r2SCAN on r2SCAN+rVV10 geometries predicts that a C atom (bonded to H, 2 C and Hf; one of 6 alike) of intact adsorbed HfCp2Me2 on Ru(0001) (clean surface) (coverage 0.99 × 10¹⁴ cm⁻²) (remark: partly dissociated, with a bond stretched by over 18%) has a C Bader charge (ground state) of -0.19 e, a C Bader charge (core-hole state, incl. hole charge) of -1.29 e, a number of electrons gained by the adsorbate on core-hole formation from Bader analysis, which overestimates the charge transfer of 0.79 and an initial-state C 1s CLS range over like atoms (max − min) of 0.35 eV.
ωB97M-V//r2SCAN+rVV10 predicts that XeF2 on the fluorinated (111) surface of bixbyite Y2O3 carrying 3.1 bridging F atoms per nm² (coverage 0.52 per nm², reacted: split into Xe (on Y) and 2 × F (on Y), 2 Xe-F bonds opened) (remark: not checked against measurements; other products may be lower) has an energy of reactive adsorption from the gas phase, negative for exothermic adsorption of -3.86 eV.
r2SCAN meta-GGA gives a near-interfacial O_i defect in the SiO2-on-4H-SiC(1-100) structure (0.1 Å from interface 2 in a-SiO2, bonded to 3 Si for q = +2 and to 2 Si for q = -2) (remark: one site in one model; shallow levels aren't counted; includes a wider rearrangement of the stack; its rebonding leaves an atom further out short of a bond; the defect moves or rebonds away from this site; its depth differs with its charge) a stable charge state in the p-type limit (EF at the top of the 4H-SiC valence band) of 2 e and a q(EF = EC), 4H-SiC of -2 e.
HSE06 hybrid DFT predicts that N(O)-La(Hf) in hafnium(IV) silicate [I4_1/amd, #141] (minimum-energy configuration at every charge state) (remark: the pair may not be bound; the supercell may bias an open shell's anisotropy; not checked against measurements) has a ΔEf (q = -1, EF = E_VBM) at a hydrostatic volume change ΔV/V0 = -1.5% of 441 meV, a ΔEf (q = -1, EF = E_VBM) at a hydrostatic volume change ΔV/V0 = +1.5% of -433 meV, a strain-induced shift in formation energy under -2% in-plane biaxial strain on (001), q = -1, EF = E_VBM of 836 meV, a strain-induced shift in formation energy under +2% in-plane biaxial strain on (001), q = -1, EF = E_VBM of -747 meV, a change in defect formation energy at -1% strain under uniaxial stress along [100] for charge state -1, most favorable orientation, Fermi level at the VBM of 176 meV and a change in defect formation energy at +1% strain under uniaxial stress along [100] for charge state -1, most favorable orientation, Fermi level at the VBM of -201 meV.
transition-state theory with Eckart tunneling on r2SCAN-D4//ωB97X-D3(BJ) predicts that the gas-phase ligand-exchange reaction NbH2F3 + AlH3 → NbH3F2 + AlH2F (remark: not checked against measurements; in ωB97M-V at 300 °C it's limited by collisions, so only an upper bound; overstated, as the saddle lies below the reactants) has a log10 of the high-pressure-limit rate constant (cm³ molecule⁻¹ s⁻¹) at 100 °C of -9.4, a log10 of the high-pressure-limit rate constant (cm³ molecule⁻¹ s⁻¹) at 200 °C of -9.3, a log10 of the high-pressure-limit rate constant (cm³ molecule⁻¹ s⁻¹) at 300 °C of -9.3 and a log10 of the high-pressure-limit rate constant (cm³ molecule⁻¹ s⁻¹) at 400 °C of -9.2.
r2SCAN+rVV10 predicts that Y/F co-substituted polar orthorhombic Hf0.5Zr0.5O2, Y at 3.12% of the cation sublattice and F at 1.56% of the anion sublattice (zero stress, single Zr16Hf15YO63F SQS, homogeneous polarization switching via the tetragonal phase) has a V‡ per cation site of 33.74 Å³ and a calculated band gap (at the transition state) of 4.82 eV.
RPBE on r2SCAN geometries predicts that Ru migration by the vacancy mechanism in NbSi2 [P6222] (on Nb's site, paired with a vacancy of Nb) (remark: not checked against measurements) has a solute–vacancy binding enthalpy at 0 K (positive when the pair is bound) of 0.33 eV.
RPBE//rev-vdW-DF2 predicts that CHCF2(a) → CCF2(a) + H(a) on the Ir(100) facet (remark: the saddle has no imaginary mode on a rigid slab) has a transition-state energy relative to the adsorbed reactant of 0.69 eV.
r2SCAN meta-GGA gives a free-standing [001] nanowire (d = 0.95 nm) of titanium disilicide [Cmcm, #63] (18-atom Ti6Si12 repeat unit) (remark: magnetic here, unlike the bulk, perhaps spuriously) an average relaxation-induced bond strain with respect to the ideal as-cut geometry of -0.4 % and a largest center-to-center distance between atoms across the nanowire of 8.1 Å.
optB86b-vdW on r2SCAN geometries predicts that solute Re atoms in nickel monoaluminide [Pm-3m, #221] (chemical-potential range limited by precipitation of the pure elements or by vacancies forming spontaneously, without other compounds as competing phases) (remark: the same calculation in r2SCAN missed its lab check; this route is in doubt) has an activation energy for Al-vacancy-mediated diffusion at equilibrium under Ni-rich conditions, referenced to the most stable site of 2.53 eV and an equilibrium Ea for Al-vacancy-assisted diffusion from the ground-state site, Al-rich of 5.62 eV.
HSE06 hybrid DFT predicts that V(Ga)-S(N) in wurtzite gallium mononitride [P6_3mc, #186] (net spin moment: 2 μB for charge 0, 1 μB for charge -1) (remark: from an extrapolated curve; such barriers missed their lab check, and real ones can be far lower) has a classical electron-capture energy barrier from the crossing of the configuration-coordinate curves, initial charge 0 of 0.47 eV and a classical barrier to hole trapping by the defect in charge state -1, from configuration-coordinate curves of 0.51 eV.
HSE06 hybrid DFT predicts that a regular N atom (as a self-trapping site) near the interface of SiO2 on Si3N4 (z = 6.2 Å into a-Si3N4 (z = 0 at interface 2), bonding neighbors: 3 Si) (remark: one site in one model) has a total spin magnetic moment (q = 0) of 0.00 μ_B.
HSE06 ΔSCF on r2SCAN+rVV10 geometries predicts that a surface O atom (bonded to 2 H and 3 Mg; donating an H bond to F, donating an H bond to O; 0.2 Å above the adsorbate-free surface's top heavy atom) beside intact adsorbed WF6 on OH-terminated MgO(111) with a bridging OH density of 13.1 nm⁻² (coverage 1.09 × 10¹⁴ cm⁻²) (remark: its lab check passed, but had no case like this; at best metastable, as a reacted form is lower; a bond of the surface opens) has an EB(O 1s) (adsorbate-free surface E_vac = 0, calibrated to one experimental line) of 536.26 eV and a binding energy offset of the oxygen 1s photoemission peak from the substrate's own peak of 4.17 eV.
HSE06 on r2SCAN geometries gives an O atom (neighbours Ga at 1.90 Å (which has 4 O), Ga at 1.93 Å (5 O), Ga at 2.01 Å (5 O), Zn at 2.05 Å (4 O); 2.34 Å from the defect) at an O vacancy (charge 0; the missing O was bonded to 1 In, 1 Ga and 2 Zn; nearest metals Zn at 1.7 Å, In at 1.7 Å, Zn at 1.8 Å, Ga at 2.4 Å and Ga at 3.6 Å) in amorphous multicomponent oxide with In, Ga and Zn cations in a mole ratio of 1:4:1 (remark: such values missed their lab check; a learned potential made the glass) an oxygen-17 quadrupolar coupling C_Q of 0.96 MHz and an EFG asymmetry parameter η of 0.57.
r2SCAN meta-GGA predicts that Ru substituting for Si at the coincidence interface of tetragonal MoSi2(110) with Ta-terminated WC-type TaN(0001) (solute coverage 1 atom per 0.71 nm², 4:9 coincidence cell, 0.1° rotation, TaN strained 2.8% and 2.5%) (remark: this method missed its lab check; an idealized interface, with no sites tried inside the TaN; may not be fully relaxed; the host has moments that may be an artifact; the conductor would break within itself first) has a Rice-Wang change in work of separation per solute atom, solute on the TaN fracture surface (negative if embrittling) of 0.25 eV and a W_sep(segregated) − W_sep(clean) per unit area, solute on the TaN fracture surface of 0.06 J/m2.
optB88-vdW//rev-vdW-DF2 predicts that the reaction Ru(CO)4* → Ru(CO)3* + CO* on Ru/Si-terminated CsCl-type RuSi(110) precovered with 3.1 N(CH3)2 per nm² (periodic surface cell of 0.97 square nanometres) (remark: the same calculation in rev-vdW-DF2 missed its lab check on clean surfaces' barriers; the surface itself rearranges; the clean surface's value is doubtful) has a ΔETS relative to the clean surface (gas-phase reference for both) of 0.31 eV.
r2SCAN meta-GGA gives C on O's site with added H near the interface of amorphous Al2O3 on amorphous InGaZnO4 (0.1 Å into the amorphous InGaZnO4 from interface 2) (remark: one site in one model; one charge is only metastable; the glass itself may hold the carrier; the defect moves or rebonds away from this site; its depth differs with its charge; the same calculation in HSE06 missed its lab check) a thermodynamic charge-state transition energy (+3/-1) measured from the valence band top of amorphous InGaZnO4 of 1.87 eV.
DD-PBE0 on HSE06 geometries predicts that Ca(Ga)-Al(Ga) in monoclinic gallia (charge +1, spin 1, on the Ga site with 6 O at a mean 2.00 Å and the Ga site with 6 O at a mean 2.00 Å, about C1 symmetry, nucleus: Ga with 4 O at 1.80 to 1.90 Å, 1.9 Å from the atom with the most spin) has a ⁶⁹Ga quadrupolar coupling constant CQ of 35.8 MHz and an atomic spin population (Voronoi partitioning) of -0.005 electrons.
transition-state theory with Eckart tunneling on PBE0-D3(BJ)//ωB97X-D3(BJ) predicts that the gas-phase reaction MoH2Cp2 + C6H5OH → MoH2(OC6H5)Cp + CpH (second reactant: a molecular model of a phenolic hydroxyl; surface modeled: an oxidised carbon mask, or a resist) (remark: not checked against measurements; part of the path wasn't followed, so the barrier may be higher) has a log10 of the high-pressure-limit rate constant (cm³ molecule⁻¹ s⁻¹) at 100 °C of -37.1, a log10 of the high-pressure-limit rate constant (cm³ molecule⁻¹ s⁻¹) at 200 °C of -32.6, a log10 of the high-pressure-limit rate constant (cm³ molecule⁻¹ s⁻¹) at 300 °C of -29.6 and a log10 of the high-pressure-limit rate constant (cm³ molecule⁻¹ s⁻¹) at 400 °C of -27.5.
RPBE on r2SCAN geometries gives solute Cu atoms in gold dialuminide [Fm-3m, #225] (chemical-potential range limited by precipitation of the pure elements or by vacancies forming spontaneously, without other compounds as competing phases) (remark: the same calculation in r2SCAN missed its lab check; this route is in doubt) an activation energy for Al-vacancy-mediated diffusion at equilibrium under Au-rich conditions, referenced to the most stable site of 1.69 eV and an equilibrium Ea for Al-vacancy-assisted diffusion from the ground-state site, Al-rich of 3.53 eV.
r2SCAN meta-GGA predicts that V(O)-Si(Hf) in monoclinic hafnium dioxide (3-coordinate O site, mean O–Hf bond length 2.08 Å, spin-only moments 1 μB (charge -1) and 0 μB (charge -2)) (remark: the host also self-traps holes; such values missed their lab check) has a free-to-bound emission linewidth at 0 K (hole capture in charge state -2) of 0.44 eV.
HSE06 hybrid DFT predicts that Au(In) in cubic indium sesquioxide (charge +1, spin 1/2, on the In site with 6 O at a mean 2.18 Å, about Ci symmetry, nucleus: O with 3 In at 2.13 to 2.20 Å and 1 Au at 2.27 Å, 2.27 Å from the atom with the most spin, mean of 2 alike) (remark: this charge is never the stable one) has a ¹⁷O A-tensor eigenvalue of smallest magnitude of -42.2 MHz, a ¹⁷O HFC principal value Aii (second largest in magnitude) of -42.4 MHz, a ¹⁷O A-tensor eigenvalue of largest magnitude of -161 MHz and a core contribution to the ¹⁷O Fermi contact term of 34.1 MHz.
r2SCAN+rVV10//rev-vdW-DF2 gives HCOO on (CH3)3CN/Mo(321) at a precoverage of 3.0 (CH3)3CN/nm² (periodic surface cell of 1.67 square nanometres) (remark: the same calculation in rev-vdW-DF2 missed its lab check on clean surfaces; the layer rearranges into a higher form than its reference, and a lower one may exist; the layer has a lower arrangement that the search missed; the search may have missed a lower arrangement of the layer; the clean surface's cell may differ in width) an adsorption energy penalty vs. the clean surface (positive = weaker binding) of 0.17 eV.
PBEsol on rescaled r2SCAN geometries gives a free-standing 1.77 nm thick (111) film of CoSi [P213] (28 atomic layers, unlike faces with the top one Co-terminated and cut 0.71 Å above the next Si layer) (remark: this method missed its lab check on elements' work functions) an average work function of the top and bottom surfaces of 4.91 eV.